methylated a-SiO2 slab modeling SiOCH, bearing 2.8 Si-CH3 groups and 1.4 OH groups per nm², isopropoxodimethylaluminium adsorbed, 1.45 nm² surface unit cell, gas-phase pressure of 10 Pa / transition-state theory on optB88-vdW//r2SCAN+rVV10 (remark: not checked against measurements; one patch of a glass that a learned potential made; the slab may have a lower form) / log10 θ_eq of the intact molecule at 250 °C, neglecting reactions -5.8